Calculated properties

We ran r2SCAN on HSE06 geometries on Co on In's site in bixbyite In2O3 in Ia-3 (charge -1, spin 3/2, on the In site with 6 O at a mean 2.19 Å, about C2 symmetry, nucleus: O with 3 In at 2.11 to 2.16 Å and 1 Co at 2.24 Å, 2.24 Å from the atom with the most spin, mean of 2 alike) (remark: in a test radical the isotropic part was over 25% off the all-electron value) and found that its isotropic part of the ¹⁷O hyperfine tensor is -9.33 MHz and its anisotropic part b of the ¹⁷O hyperfine interaction (A∥ = a$_{iso}$ + 2b) is -2.77 MHz.

We ran HSE06 on the complex formed by a Si substitutional on Zr and a C substitutional on O in monoclinic zirconia (charge +1, spin 1/2, on the O site with 4 Zr at a mean 2.21 Å, about C1 symmetry, nucleus: O with 1 C at 1.43 Å and 3 Zr at 2.14 to 2.41 Å, 1.43 Å from the atom with the most spin) (remark: this charge is never the stable one) and found that its isotropic part of the ¹⁷O hyperfine tensor is -14.1 MHz, its anisotropic part b of the ¹⁷O hyperfine interaction (A∥ = a$_{iso}$ + 2b) is -19.7 MHz, its ¹⁷O C$_{Q}$ is -7.14 MHz, its EFG asymmetry parameter η is 0.36, its atomic spin population (Voronoi partitioning) is 0.111 electrons and its s-projected spin magnetization within the atom's PAW sphere is 0.002 electrons.

When the complex formed by an O vacancy defect and a Mg substitutional on Hf in polar orthorhombic hafnium oxide in Pca2$_{1}$ (charge +1, spin 1/2, on the O site with 3 Hf at a mean 2.10 Å, about C1 symmetry, nucleus: O with 3 Hf at 2.09 to 2.12 Å, 2.62 Å from the atom with the most spin) is calculated with PBEsol on HSE06 geometries (remark: this charge is never the stable one; the electron may be partly the host's own), the isotropic part of the ¹⁷O hyperfine tensor is -3.72 MHz, the anisotropic part b of the ¹⁷O hyperfine interaction (A∥ = a$_{iso}$ + 2b) is -8.03 MHz, the ¹⁷O C$_{Q}$ is 1.08 MHz and the atomic spin population (Voronoi partitioning) is 0.049 electrons.

When the complex formed by a Mg substitutional on Ga and a Fe substitutional on Ga in beta-gallium oxide (charge -1, spin 5/2, on the Ga site with 6 O at a mean 2.00 Å and the Ga site with 6 O at a mean 2.00 Å, about C1 symmetry, nucleus: O with 2 Ga at 1.83 to 1.84 Å and 1 Fe at 1.98 Å, 1.98 Å from the atom with the most spin) is calculated with r2SCAN on HSE06 geometries (remark: in a test radical the isotropic part was over 25% off the all-electron value), the isotropic part of the ¹⁷O hyperfine tensor is -18.0 MHz and the anisotropic part b of the ¹⁷O hyperfine interaction (A∥ = a$_{iso}$ + 2b) is -1.91 MHz.